Crystal	Space group	Functional	Remark	Result
Bi4Mg(P2O7)4	P1	HSE06 hybrid DFT	-	calculated energy gap 1.19 eV
RbAg2VO4	I-42m	r2SCAN meta-GGA	-	ΔEf -1.63 eV atom⁻¹
Au3As	Pmmn	r2SCAN meta-GGA	metallic, and in good metals electrons carry most of the heat	bulk/shear modulus ratio 3.98; longitudinal wave velocity 2.67 km/s; shear wave velocity 1.16 km/s; average sound velocity 1.31 km/s; Debye temperature (ΘD) 144 K; minimum lattice thermal conductivity 0.38 W/m·K
Ca2RhAu	P4/mmm	r2SCAN meta-GGA	-	spectral reflectance R(λ) at 450 nm 60 %; spectral reflectance R(λ) at 550 nm 58 %; spectral reflectance R(λ) at 633 nm 68 %; spectral reflectance R(λ) at 650 nm 69 %
MgHg2Se3	Imm2	r2SCAN+rVV10	-	VB1–VB2 splitting 0.00 eV
Cs5Cd2Tl11	Amm2	r2SCAN meta-GGA	-	ρλ along the worst axis 527 ×10⁻¹⁶ Ω m²
BaAu9In2	R-3m	r2SCAN meta-GGA	-	DOS at EF 0.34 per eV per atom
VCoNiZn	P4mm	r2SCAN meta-GGA	-	average spin moment per V atom including induced moments 0.64 μ_B; average spin moment per Co atom including induced moments 1.46 μ_B